{"formula": "the reaction WH2(Cp)* → WH2* + (Cp)* on W(110)", "xc": "rev-vdW-DF2", "remark": "DFT didn't follow the whole path", "d(W–C) at the transition state for the bond being cleaved [angstrom]": 2.80, "magnitude of the TS imaginary frequency with the slab atoms held fixed [cm^-1]": 82, "Bader charge on the adsorbate in the transition state (net) [e]": -1.61, "ZPVE correction to the forward barrier height [eV]": -0.17}